Q: What does r2SCAN give for YZrRuIr [P4mm]?
A: The avg. Bader charge (Y) is 1.62 e, the avg. Bader charge (Zr) is 1.68 e, the avg. Bader charge (Ru) is -1.52 e and the avg. Bader charge (Ir) is -1.77 e.